{"compound": "tetragonal PdPt9Sn2", "space_group": "No. 123", "method": "r²SCAN", "ρ × λ (worst axis) [×10⁻¹⁶ Ω m²]": 13.1}
{"compound": "hexagonal AlZr4N2S", "space_group": "No. 187", "method": "r²SCAN", "ρ × λ (worst axis) [×10⁻¹⁶ Ω m²]": 37.5}